First-principles data

At the r²SCAN level, Ba2In3Sn2 in C2/m, #12 shows an average QTAIM charge of Ba of 1.20 e, an average QTAIM charge of In of -0.31 e and an average QTAIM charge of Sn of -0.73 e.
According to r²SCAN, La3Ni2Ga in P21/c, #14 has an average QTAIM charge of La of 1.12 e, an average QTAIM charge of Ni of -1.13 e and an average QTAIM charge of Ga of -1.08 e.
According to r2SCAN+rVV10, C13H13N3OS in P21, #4 has an average QTAIM charge of C of 0.16 e, an average QTAIM charge of H of 0.16 e, an average QTAIM charge of O of -1.20 e, an average QTAIM charge of N of -1.00 e and an average QTAIM charge of S of -0.06 e.
According to r²SCAN, MgZrRhGa in F-43m, #216 has an average QTAIM charge of Mg of 1.59 e, an average QTAIM charge of Zr of 1.41 e, an average QTAIM charge of Rh of -1.97 e and an average QTAIM charge of Ga of -1.03 e.
At the r²SCAN level, HgZnF5 in C2/c, #15 shows an average QTAIM charge of Hg of 1.60 e, an average QTAIM charge of Zn of 1.65 e and an average QTAIM charge of F of -0.65 e.
At the r²SCAN level, Yb(IO3)3 in P21/c shows an average QTAIM charge of Yb of 2.28 e, an average QTAIM charge of I of 2.74 e and an average QTAIM charge of O of -1.17 e.
According to r²SCAN, Sc12Co5Sb in Immm, #71 has an average QTAIM charge of Co of -2.24 e and an average QTAIM charge of Sb of -2.17 e.
According to r²SCAN, FrHF2 in I4/mcm, #140 has an average QTAIM charge of Fr of 0.94 e, an average QTAIM charge of H of 0.73 e and an average QTAIM charge of F of -0.83 e.